DFT results

Task: estimate the PBEsol on HSE06 geometries result for a defect pair of a B vacancy and a H interstitial defect in c-boron nitride (charge -1, spin 1/2, about Cs symmetry, nucleus: B with 4 N at 1.53 to 1.58 Å, 1.53 Å from the atom with the most spin, mean of 2 alike).
Answer: isotropic component of the boron-11 hyperfine interaction -10.9 MHz, b(¹¹B) (A∥ = a + 2b) 2.17 MHz, ¹¹B quadrupolar coupling constant C_Q 0.42 MHz and net unpaired spin inside the atomic Voronoi polyhedron 0.001 electrons